Calculated properties

r²SCAN run on YIr2Si2 in I4/mmm finished: plasma energy (a) = 3.9 eV, plasma energy (c) = 5.5 eV
r²SCAN run on F6SnTl2 in P-3m1 finished: calculated least direct gap with spin-orbit coupling = 4.66 eV
r²SCAN run on Cu2F8Mg in P2_1/c finished: electronic permittivity = 2.81, ionic permittivity = 2.27, refractive index = 1.68, birefringence = 0.333, reflectance below the gap = 0.064, electronic polarisability = 11.7 Å³ per formula unit
r²SCAN run on NbO4Tb in C2/c finished: electronic permittivity = 4.49, ionic permittivity = 15.0, refractive index = 2.12, birefringence = 0.114, reflectance below the gap = 0.129, electronic polarisability = 9.56 Å³ per formula unit
r2SCAN+U run on Ba3Mn2O9Zr in P6_3/mmc, temp. 600 K finished: frequency below which heat is carried in 100 nm grains (50%) = 73 cm-1, frequency below which heat is carried in 100 nm grains (90%) = 322 cm-1
r²SCAN run on Ba2PrRuO6 in Fm-3m (remark: has imaginary modes; without LO-TO splitting) finished: top optical phonon = 775 cm-1
r2SCAN with spin–orbit coupling run on Ba2BrH3 in P-3m1, conduction electrons finished: highest power factor over relaxation time (300 K) = 11 ×10¹⁰ W/(m K² s), highest power factor over relaxation time (600 K) = 35 ×10¹⁰ W/(m K² s), highest power factor over relaxation time (900 K) = 69 ×10¹⁰ W/(m K² s)
r²SCAN run on Ge2LiN3 in Cmc2_1 finished: highest polar longitudinal frequency = 957 cm-1
HSE06 with spin–orbit coupling run on AgInO8Se2 in C2/m, conduction electrons finished: Seebeck coefficient at 900 K (doping 1e+18 per cm³) = -524 μV/K, Seebeck coefficient at 900 K (doping 1e+19 per cm³) = -327 μV/K, Seebeck coefficient at 900 K (doping 1e+20 per cm³) = -147 μV/K
PBEsol with spin–orbit coupling run on BaNiSn3 in I4mm finished: plasma energy (a) = 4.2 eV, plasma energy (c) = 3.5 eV
r2SCAN+rVV10 run on MoSeTe in R3m, temp. 600 K finished: lattice thermal conductivity within one 100 nm grain (a) = 9.7 W/(m K), lattice thermal conductivity within one 100 nm grain (b) = 9.7 W/(m K), lattice thermal conductivity within one 100 nm grain (c) = 0.60 W/(m K)
r2SCAN with spin–orbit coupling run on rock-salt BiHo, conduction electrons (remark: The undoped crystal's own electrons and holes change the coefficient by 10 μV/K or more up to 10²¹ per cm³ at 300 K, up to 10²¹ at 600 K and up to 10²¹ at 900 K, and the second set's often at heavier doping and lower temperature too. Those values hang on the overlap, and on giving electrons and holes the same relaxation time. r2SCAN can close a real gap. In the DFT code and without spin-orbit coupling, HSE06 gives these bands no gap) finished: Seebeck coefficient at 600 K (doping 1e+18 per cm³) = -12 μV/K, Seebeck coefficient at 600 K (doping 1e+19 per cm³) = -12 μV/K, Seebeck coefficient at 600 K (doping 1e+20 per cm³) = -13 μV/K, Seebeck coefficient at 600 K (doping 1e+21 per cm³) = -17 μV/K
r²SCAN run on cubic double perovskite AlNbO6Sr2 finished: strongest Raman line = 849 cm-1, strongest Raman line percent of area = 51, strongest Raman line efficiency = 290 ×10⁻⁹ per cm per sr, total Raman efficiency = 570 ×10⁻⁹ per cm per sr, mean electronic permittivity = 4.24
HSE06 with spin–orbit coupling run on CaP7 in P21/c, holes finished: Seebeck coefficient at 600 K (doping 1e+18 per cm³) = 663 μV/K, Seebeck coefficient at 600 K (doping 1e+19 per cm³) = 465 μV/K, Seebeck coefficient at 600 K (doping 1e+20 per cm³) = 270 μV/K, Seebeck coefficient at 600 K (doping 1e+21 per cm³) = 98 μV/K
r²SCAN run on Y2WO6 in P2/c finished: mean longitudinal polar phonon = 72 meV
r2SCAN+rVV10 and r2SCAN run on Cu2KSe4Ta in Ama2 (remark: signs depend on the cell's orientation) finished: piezoelectric stress coefficient (e15) = 0.34 C/m², piezoelectric stress coefficient (e24) = 0.06 C/m², piezoelectric stress coefficient (e31) = 0.05 C/m², piezoelectric stress coefficient (e32) = 0.01 C/m², piezoelectric stress coefficient (e33) = 0.12 C/m²